{"formula": "HfO₂/SiO₂ on (001) Si₀.₇₅Ge₀.₂₅ coherently strained to silicon", "case": "Si atom (bonded to 1 H at 1.48 Å, 2 Si at 2.32 to 2.33 Å and 1 Ge at 2.38 Å; bonded to the added H; 1.6 Å into the Si0.75Ge0.25 from the Si0.75Ge0.25/SiO2 interface at the channel's upper face) at a Si vacancy with added 3 H (charge 0; spin moment 1 μB; 2.9 Å into the Si0.75Ge0.25 from the Si0.75Ge0.25/SiO2 interface at the channel's upper face) in a stack", "xc": "PBEsol ΔSCF on HSE06 geometries", "remark": "atoms' shifts narrowly missed their lab check; one small model of the interface; the alloy is an ordered stand-in; the frozen core made Si's shifts 12% too large in test molecules", "Si 2p binding-energy shift excluding final-state screening, vs. the same atom with no defect [eV]": -0.23, "contribution of final-state screening to the silicon 2p XPS shift compared with the same atom without the defect [eV]": 0.16}
{"formula": "SiO₂ layer on the 4H-SiC(11̄00) surface", "case": "Si atom (bonded to 4 O at 1.59 to 1.65 Å; 3.3 Å from the defect's centre; 2.0 Å into the amorphous SiO2 from the interface) at a Si dangling bond (backed by three C) (charge 0; spin moment 1 μB; 0.4 Å into the 4H-SiC from the interface) in a stack", "xc": "PBEsol ΔSCF on HSE06 geometries", "remark": "atoms' shifts narrowly missed their lab check; one small model of the interface; the frozen core made Si's shifts 12% too large in test molecules", "Si 2p binding-energy shift excluding final-state screening, vs. the same atom with no defect [eV]": 0.01, "contribution of final-state screening to the silicon 2p XPS shift compared with the same atom without the defect [eV]": -0.04}